DFT results

We ran GGA-PBEsol on the (001) surface of YbH2 [Pnma] (9.8 Å film) (remark: 4f levels left out) and found that its CBM depth below vacuum is 1.8 eV.